DFT results

According to revPBE, TlSr2AsCl2 in P-6m2 (remark: without LO-TO splitting) has a highest-frequency Γ mode without LO–TO splitting of 187 1/cm.
At the LDA level, WRu2 in P-3m1 (remark: without LO-TO splitting) shows a highest-frequency Γ mode without LO–TO splitting of 217 1/cm.
At the MACE-MPA-0 (machine-learned potential) level, In3O4I in P4/mmm (remark: without LO-TO splitting) shows a highest-frequency Γ mode without LO–TO splitting of 570 1/cm.
At the GFN1-xTB (tight binding) level, Ag3CuBr4 in R-3m (remark: without LO-TO splitting) shows a highest-frequency Γ mode without LO–TO splitting of 155 1/cm.